Calculated properties

When a sheet of ordered W₀.₄Mo₀.₆Se₂ (space group Cm) (2 layers) is calculated with PET-OMAD-S+D3(BJ) (machine-learned potential), the energy of cleavage is 0.90 J/m².